Calculations on P on S's site in free-standing monolayer MoSSe (Janus 2H) with dielectric-dependent range-separated hybrid r²SCAN (remark: such values missed their lab check) yield a transition level above valence band (0/-1) of 1.14 eV, a transition level below conduction band (0/-1) of 1.45 eV and a transition level relative to the vacuum level (0/-1) of -5.20 eV.
With dielectric-dependent range-separated hybrid r²SCAN, we obtain for Hf on W's site in free-standing monolayer 2H-WSe2 (remark: such values missed their lab check) a transition level above valence band (-1/-2) of 1.86 eV, a transition level below conduction band (-1/-2) of 0.72 eV and a transition level relative to the vacuum level (-1/-2) of -3.91 eV.
With HSE06, we obtain for paired molybdenum and tellurium vacancies on adjacent sites in freestanding monolayer 2H-MoTe2 (remark: the defect holds the carrier little better than the perfect sheet does; a charge is only barely stable; such values missed their lab check) a transition level above valence band (-1/-2) of 1.50 eV, a transition level below conduction band (-1/-2) of 0.07 eV and a transition level relative to the vacuum level (-1/-2) of -3.72 eV.
Calculations on one additional Ga atom in an sp²-bonded amorphous BN network (averaged over cells with only the lowest-energy site of each counted) with DD-PBE0 on r²SCAN geometries (remark: not checked against measurements; the glass is a bond-switching model; charge or spin leaves the guest in some cells; an electronic state is unsure; this method may prefer other sites; a charge between them is left out, as it didn't stay on the guest) yield a transition level above valence band (+3/+1) of 0.13 eV.